First-principles data

crystal; case; functional; remark; C 1s BE (vs. E_vac of the adsorbate-free surface, one-point calibration to experiment) [eV]
amorphous SiO2 after drying, with 1.4 free OH/nm² and exposed, strained Si centers; "C atom (bonded to 3 H and N; one of 2 alike) of intact adsorbed SiMe3(NMe2), θ = 0.69 nm⁻²"; r²SCAN ΔSCF on r²SCAN+rVV10 geometries; "its lab check passed, but had no case like this; one small patch, and a learned potential made the glass; the surface is metastable, as it has a lower form"; 291.93